Simulation summary

Q: What does EAM (force field) give for Al4NiPt3 (R3) (remark: without LO-TO splitting)?
A: The highest Γ-point phonon frequency is 317 cm-1.

Task: estimate the DFT-r2SCAN result for MgTe (F-43m).
Answer: Poisson's ratio from the Hill-averaged bulk and shear moduli 0.338, v_L (polycrystal) 3.862 km/s, polycrystalline shear wave velocity 1.913 km/s and Debye temperature from elastic constants 197.7 K

Task: estimate the DFT-PBE result for GaN5Y4 (R3m).
Answer: m_e* 0.21 m_0

Task: estimate the DFT-r2SCAN result for ordered Ge0.125Si0.875C (P3m1) ([0001] axis strained uniaxially by +1%).
Answer: m_e* 0.36 m_0

Q: What does DFT-PBEsol give for ordered ZnSn0.5Ge0.5N2 (Pc) (uniaxial ε_[100] = +2%, ε_⊥ = 0)?
A: The calculated smallest direct gap is 0.637 eV.

Task: estimate the PET-OMAD-S+D3(BJ) (machine-learned potential) result for α-BeBr2.
Answer: lowest Γ-point phonon frequency excluding acoustic modes (imaginary reported as negative) 55.41 cm-1

Q: What does PBE0@PBE give for ordered Sn1.5Ge0.5SiN4 (Pm) ((100) biaxial strain, ε = -0.75%)?
A: The calculated band gap is 3.3 eV.

Task: estimate the DFT-r2SCAN result for Sc3Al2N5 (C2/m) (-1.5% biaxial strain in the (100) plane).
Answer: a 10.18 Å, b 3.034 Å, unit cell dimension c 7.415 Å, ρ_calc 4.287 g/cm3, average nearest-neighbor distance 2.098 Å and shortest N–neighbor distance in the first coordination shell 2.058 Å